First-principles data

DFT (r2SCAN) predicts that Au$_3$Sn$_6$BiSb$_2$ (C2/m) (+0.75% strain applied along the [001] axis) has a d$_{max}$ from Sn to its first coordination shell of 3.141 Å.